{"compound": "BaYAu₂", "space_group": "P4/mmm", "system": "lattice parameters set to BaCaAu₂ values", "method": "MS-B86bl", "remark": "doubtful", "N(E) within ~0.2 eV of EF [states/eV per atom]": 0.741, "average band velocity magnitude at EF [10⁵ m/s]": 4.899}
{"compound": "BaMgAl₃", "space_group": "I-4m2", "system": "-1% uniaxial deformation along [100]", "method": "HSE", "N(E) within ~0.2 eV of EF [states/eV per atom]": 0.279, "strain energy [meV per atom]": 0.563, "axial stress under uniaxial loading (tensile positive) [GPa]": -0.777}
{"compound": "MgSn₃S₂Se₂", "space_group": "R3m", "method": "HSEsol", "N(E) within ~0.2 eV of EF [states/eV per atom]": 0.022}
{"compound": "RuCuAl", "space_group": "I4mm", "method": "LDA", "N(E) within ~0.2 eV of EF [states/eV per atom]": 0.968, "average band velocity magnitude at EF [10⁵ m/s]": 2.970}
{"compound": "Mg₂YSi₂", "space_group": "P4/mmm", "method": "HSE", "N(E) within ~0.2 eV of EF [states/eV per atom]": 0.259, "VRH shear modulus G [GPa]": 47.03, "Young's modulus E in the Hill approximation [GPa]": 116.5, "elastic stiffness c11 [GPa]": 141.5, "elastic stiffness c12 [GPa]": 38.62, "elastic stiffness c13 [GPa]": 27.74}
{"compound": "LuCoIrGe2", "space_group": "I-4m2", "method": "rMS-RPBEl", "N(E) within ~0.2 eV of EF [states/eV per atom]": 0.352}
{"compound": "WMoRu₃Ir₃", "space_group": "Amm2", "method": "HSE", "N(E) within ~0.2 eV of EF [states/eV per atom]": 0.313}
{"compound": "Cu₂MoBr₆", "space_group": "R-3", "method": "PBEsol+SOC", "N(E) within ~0.2 eV of EF [states/eV per atom]": 0.738, "largest single-site spin moment (m_max) [Bohr magnetons]": 2.109, "maximum absolute site-resolved orbital moment m_orb [Bohr magnetons]": 0.031}